Cu3VO5 (P-1) was studied in r2SCAN+U, where its formation enthalpy equals -1.34 eV per atom.
Within r2SCAN, IrHfBa$_2$O$_6$ (P$\bar{3}$m1) is found to have a formation enthalpy of -2.76 eV per atom.